Within rev-vdW-DF2//r2SCAN+rVV10, the reaction MoO2Cl2 → MoO2Cl* + Cl* at a full inhibitor layer of hexamethyldisilazane (bound by SiMe3(NHSiMe3) → SiC3H10N* + SiC3H9*; 1.3 per nm²) on clean molybdenum (110) surface (1.54 nm² cell) (remark: not checked against measurements; the inhibitors move aside, over an unknown barrier) is found to have a reaction energy (from the separated reactants to the adsorbed products) of -3.72 eV. CH3C(CH)NC(ads) on CoSi(100) with Co/Si termination was studied in rev-vdW-DF2, where its net Bader charge on the adsorbate equals -1.04 e, its work function change on adsorption (one adsorbate per 1.17 nm²) equals -0.25 eV and its highest harmonic wavenumber of the adsorbate equals 3040 cm-1. Within DFT-LDA, an H-stacked MoSe2-on-WSe2 bilayer in metal-over-metal (AbA CbC) registry (sites lettered from the bottom, anions in capitals, strained to a common lattice, doped by two symmetric gates, carriers at 300 K, atoms held fixed) (remark: not checked against measurements) is found to have a share of the carriers on layer 1 from the bottom with 3×10¹³ holes per cm² of 0.59, a share of the carriers on layer 2 from the bottom with 3×10¹³ holes per cm² of 0.41, a share of the carriers on layer 1 from the bottom with 1×10¹³ holes per cm² of 0.61, a share of the carriers on layer 2 from the bottom with 1×10¹³ holes per cm² of 0.39, a share of the carriers on layer 1 from the bottom with 0.3×10¹³ holes per cm² of 0.62 and a share of the carriers on layer 2 from the bottom with 0.3×10¹³ holes per cm² of 0.38. Within PBEsol + defect scattering theory, Si on Ru's site in RuAl (Pm-3m) (remark: not checked against measurements) is found to have a residual resistivity in the dilute limit of 8.02 μΩ cm per at.%. the scission of the germanium–oxygen bond in Ge(OH)3-OSi(OH)3 (a molecular model for the oxide of SiGe) by H3PO4 in water (3 further explicit waters, etchant at 1 mol/L, associative path) was studied in LC-ωPBE-D3(BJ)/SMD//B3LYP-D4 (remark: this method missed its lab check), where its Gibbs energy of the reactant complex relative to the separated reactants (25 °C) equals -0.1 kJ/mol, its Gibbs energy of the first transition state relative to the separated reactants (Ge-O forms, 25 °C) equals 36.3 kJ/mol, its Gibbs energy of the first intermediate relative to the separated reactants (adduct, 25 °C) equals 18.6 kJ/mol, its Gibbs energy of the second transition state relative to the separated reactants (H transfer, 25 °C) equals 40.1 kJ/mol, its Gibbs energy of the second intermediate relative to the separated reactants (adduct, 25 °C) equals 38.9 kJ/mol and its Gibbs energy of the third transition state relative to the separated reactants (Ge-O breaks, 25 °C) equals 41.8 kJ/mol. Within LAK on r2SCAN geometries, an O atom (bonded to 3 In and 1 Zn; 3.40 Å from the defect) at an O vacancy holding two H (charge +2; as one H on metal and a hydroxyl; the missing O was bonded to 1 In, 1 Ga and 2 Zn; nearest metals Ga at 1.9 Å, Zn at 2.1 Å, Zn at 2.5 Å, In at 2.6 Å and Ga at 3.5 Å) in a-InGaZnO4 (cooling rate 3 K/ps) (remark: such values missed their lab check; a learned potential made the glass; includes a lasting rearrangement of the glass) is found to have a quadrupole coupling C_Q of ¹⁷O of -2.14 MHz. Within DFT (PBEsol), a random distribution of Si on the Mo sublattice of Mo2N (I41/amd, No. 141) (3.1 per 100 lattice sites, or 5% of the Mo sites) (remark: the perfect host distorts too; even the perfect host changes shape in PBEsol, so it may not keep this structure) is found to have a typical distance from Si to the nearest Si of 4.18 Å, a typical distance from Si to the nearest N of 1.84 Å, a typical distance from Si to the nearest Mo of 2.50 Å, a typical distance from N to the nearest N of 2.76 Å, a typical distance from N to the nearest Mo of 2.08 Å and a typical distance from Mo to the nearest Mo of 2.74 Å. The reaction O-H* + Hf(NMe2)4 → O-Hf(NMe2)3* + HNMe2 (Hf(NMe2)4 = tetrakis(dimethylamido)hafnium) at a full inhibitor layer of acetylacetone (enol) (bound by Hacac + OH* → C5H7O2* + H2O; 3.6 per nm²) on amorphous Al2O3 with 7.2 OH per nm² (1.11 nm² cell, gas at 10 Pa) was studied in transition-state theory on r2SCAN+rVV10 (remark: not checked against measurements; from a constrained structure, not a true saddle; one patch of a glass that a learned potential made; the slab has a lower form; with estimated vibrations), where its Arrhenius activation energy of the reaction from the adsorbed state (250 °C) equals 1.73 eV, its log10 of the prefactor of the reaction from the adsorbed state in s⁻¹ (250 °C) equals 13.1, its log10 of the rate constant of the reaction from the adsorbed state in s⁻¹ (250 °C) equals -3.5 and its log10 of the reaction probability per collision (250 °C) equals -19.9. InAs:C (F-43m, [C] = 1.1×10²¹ cm⁻³, 6.25% of the As sublattice) (periodic array of neutral dopants, at the undoped r2SCAN+rVV10 lattice, no spin-orbit coupling) was studied in HSE06 on r2SCAN geometries (remark: this method missed its lab check), where its rise of the absorption edge equals 0.397 eV, its optical effective mass of the holes equals 0.495 m_e and its unscreened plasma energy equals 1.76 eV. Within ωB97M-V//r2SCAN+rVV10, Mo(CO)6 adsorbed on bare β-Ga2O3(010) (coverage 0.73 per nm², intact) (remark: not checked against measurements; the surface is metastable, as it has a lower form) is found to have an adsorption energy (negative if bound) of -1.71 eV. An O atom (bonded to 3 In and 1 Zn at 1.90 to 2.21 Å) in amorphous In-Zn-O with In:Zn = 1:1 (defect-free, quenched sample 4) was studied in LAK on r2SCAN geometries (remark: such values missed their lab check; a learned potential made the glass), where its quadrupole coupling C_Q of ¹⁷O equals -1.55 MHz. An O atom (bonded to 1 In, 1 Ga and 2 Zn at 1.88 to 2.19 Å) in amorphous In-Ga-Zn oxide (In:Ga:Zn = 5:1:6) (defect-free, quenched sample 2) was studied in r2SCAN with semicore states (remark: such values missed their lab check; a learned potential made the glass; the sign means little, as η is near 1), where its quadrupole coupling C_Q of ¹⁷O equals -2.93 MHz.